Calculated properties

We ran RPBE//rev-vdW-DF2 on the reaction 1/2 Co2(CO)8(g) → Co(s) + 4 CO(g) (remark: this method missed its lab check, putting depositions too far uphill) and found that its electronic energy of reaction is 2.66 eV, its Gibbs free energy of reaction at 200 °C and 1 bar partial pressure of each gas is 0.00 eV, its Gibbs free energy of reaction at 300 °C and 1 bar partial pressure of each gas is -0.51 eV and its Gibbs free energy of reaction at 400 °C and 1 bar partial pressure of each gas is -1.01 eV.
When an O atom (of a hydroxyl; neighbours Zn at 1.94 Å (which has 4 O), Zn at 2.03 Å (3 O), Zn at 2.10 Å (4 O); H at 0.984 Å; 0.98 Å from the defect) at interstitial H (charge -1; as a hydroxyl; nearest metals Zn at 2.6 Å, Zn at 2.6 Å, Zn at 2.6 Å, Zn at 2.7 Å and Zn at 2.7 Å) in amorphous gallium-zinc oxide (2:1 Ga:Zn) is calculated with HSE06 ΔSCF on r2SCAN geometries (remark: a learned potential made the glass; metals trap two of the electrons, and in HSE06 such forms are almost never as stable as charge +1; includes a lasting rearrangement of the glass; without the cell's charged background, about 0.2 eV higher per unit of positive charge), the oxygen 1s core-level binding energy minus its mean value in the film without defects is 0.51 eV.
We ran HISS on (O₂)_i in amorphous In–Ga–Zn–O (In:Ga:Zn = 4:2:3) (at a site beside a void where it rests at charge 0 as a triplet O2 molecule, with O bonded to no metal, and O bonded to In at 2.59 Å, Fermi level at the conduction band minimum, against O2 gas) (remark: a learned potential made the glass; not checked against measurements, and a related check on crystals missed; without dispersion; one site in one model; includes a lasting rearrangement of the glass) and found that its formation energy of the defect in the -1 charge state is -0.33 eV.
When the gas-phase dissociation SnCl2(NHMe2)⁻ → SnCl2⁻ + HNMe2 is calculated with ωB97M-V//ωB97X-D3(BJ) (remark: not checked against measurements), the E_diss at 0 K is 0.31 eV.
When PF₂ adsorbate on NiSi₂(111), Si-terminated is calculated with rev-vdW-DF2 (remark: this method missed its lab check), the formation energy taking HF(g), PH₃(g) and H₂(g) as reference states is -1.12 eV.
We ran transition-state theory on optB88-vdW//r2SCAN+rVV10 on the reaction N-H* + Hf(NMe2)4 → N-Hf(NMe2)3* + HNMe2 (Hf(NMe2)4 = tetrakis(dimethylamido)hafnium) at a full inhibitor layer of acetylacetone (enol) (bound by Hacac + NH2* → C5H7O2* + NH3; 3.4 per nm²), less one molecule per cell, on a-Si₃N₄ slab terminated by NH₂ (4.3 nm⁻²) and NH (4.3 nm⁻²) (1.16 nm² cell, gas at 10 Pa) (remark: not checked against measurements; its edge-sharing tetrahedra may be unusually reactive; one patch of a glass that a learned potential made; the slab has a lower form; with estimated vibrations) and found that its k_B T² d ln k/dT for the reaction from the adsorbed state at 250 °C is 2.19 eV, its log10 of the first-order rate constant for reaction of the adsorbed species, in s⁻¹, at 250 °C is -8.0, its log10 k_r (reverse reaction, k_r in s⁻¹) at 250 °C is 9.6 and its log10 of the fraction of impinging molecules that react at 250 °C is -20.4.
We ran optB88-vdW//rev-vdW-DF2 on the elementary step CNC(CH₃)NC* + O* → CNC(CH₂)NC* + OH* on Ru(0001) (remark: not checked against measurements) and found that its reaction energy E_rxn, non-interacting separate adsorbates is 0.94 eV.
We ran r2SCAN + Landauer transport on the Σ33 (441)[1-10] symmetric tilt grain boundary in fcc Ag (remark: this method missed its lab check; a lower structure may exist; may depend on the cell's size) and found that its areal resistance is 0.199 fΩ m², its ⟨R⟩, average electron reflection probability is 15.2 % and its G/A (Landauer) is 0.7627 ×10¹⁵ S/m².
When a 4-atom Ag cluster on Al(111) (unreacted with the surface) is calculated with r2SCAN+rVV10 (remark: this method missed its lab check), the energy of the heaped or upright form less the flat-lying form is 0.56 eV.
We ran LDA on r2SCAN+rVV10 geometries on a free-standing (100) film of 6 cation layers cut from polar orthorhombic (Pca21) HfO2 (polar axis c, with 1 × (O replaced by 2 Cl) on each face per 25 Å² cell) (remark: not checked against measurements) and found that its surface energy σ (mean of both faces, relative to the crystal and free HCl and H2O at 0 K) is 1.07 J/m^2, its E_rel w.r.t. bulk monoclinic P21/c, HCl(g) and H₂O(g) at 0 K is 329.5 meV per cation, its bulk energy difference ΔE, parent phase minus monoclinic (P21/c) phase is 48.6 meV per cation, its E_sub per substitution of 2 Cl for one O on the pristine slab, using HCl and producing H₂O (negative when energetically favoured) is -1.330 eV and its absolute difference in E_vac between the top and bottom surfaces is 0.00 eV.
When the reaction HCl(g) → Cl(surface) + 1/2 H2(g) on InP(110) + 4.1 Cl/nm² (adsorbed on the bare surface) (1.47 nm² cell) is calculated with rev-vdW-DF2//r2SCAN+rVV10 (remark: r2SCAN+rVV10 missed its lab check on metals; a rebuilt layer, which a real surface needn't reach), the mean reaction energy between zero coverage and this coverage is -0.99 eV.
We ran PBEsol on r2SCAN geometries on the recoil ejection of H from the surface of Si(111), with one OH on each top Si atom (kick along the outward normal to the H atom, which has 1 H-O bond to the surface and lies 0.01 Å below the highest atom, 1.15 nm² cell at 0 K) (remark: the same calculation in r2SCAN missed its lab check on differences between elements' cohesive energies) and found that its energy required to fully detach neutral H without re-optimisation of any atomic positions is 4.40 eV.
When the etch step *Ti + *OH + HCl(g) → *Ti-Cl + H2O(g) (HCl turning OH into H2O) on TiN(111), with a full layer of O in the places of the next N, and H on one O in three (0.93 nm² cell) is calculated with r2SCAN+rVV10 (remark: a structure isn't fully relaxed), the zero-point vibrational energy correction to the barrier from the adsorbed state is 0.11 eV and the difference in zero-point vibrational energy between the transition state and the separated reactants is 0.14 eV.
When a Ga atom (bonded to 5 O; 3.84 Å from the defect) at an O vacancy holding one H (charge +1; as H on metal; the missing O was bonded to 2 In, 1 Ga and 1 Zn; nearest metals In at 2.1 Å, In at 2.2 Å, Ga at 2.2 Å, Zn at 2.6 Å and Zn at 3.6 Å) in In-Ga-Zn oxide (amorphous, 1:3:2 metal atomic ratio) is calculated with DFT-r2SCAN (remark: such values missed their lab check; a learned potential made the glass), the quadrupole interaction constant C_Q of the ⁷¹Ga nucleus is -11.8 MHz and the electric field gradient asymmetry parameter is 0.40.
We ran PBEsol ΔSCF on r2SCAN+rVV10 geometries on a C atom (in C6H15InN; bonded to 2 H and 2 C) of reacted (3-dimethylaminopropyl)dimethylindium (split into C6H15InN (on Cu) and CH3 (on Cu)) on bare Cu(111) (coverage 1.14 per nm²) (remark: not checked against measurements; other products may be lower) and found that its core-level C 1s binding-energy shift (relative to C bonded to 2 H and 2 C in gaseous InMe2(dmp), after adding the adsorbate-free surface's work function) is -0.85 eV.
When the etch step (*O)3Si(CH3) + HCl(g) → (*O)2SiCl(CH3) + *OH (HCl breaking the Si-O back bond) on single-silanol-terminated (101) surface of α-cristobalite SiO₂ with a hydroxyl density of 4.9 nm⁻² (1.63 nm² cell) is calculated with r2SCAN+rVV10 (remark: charges from the smooth valence density), the transition-state Bader charge summed over all atoms of the incoming gas is -0.03 e and the total Bader charge Q of the gas-derived atoms in the adsorbed-product structure is -0.10 e.